Simulation summary

| Formula | Symmetry | System | Functional | r$_{min}$(H–Se), charge state q = +1 [Å] | r$_{min}$(H–Zn), charge state q = -1 [Å] |
|---|---|---|---|---|---|
| cubic ordered Mg$_{0.125}$Zn$_{0.875}$Se | F$\bar{4}$3m | H interstitial, atomically ordered alloy | DD-RSH-CAM | 1.47 | 1.73 |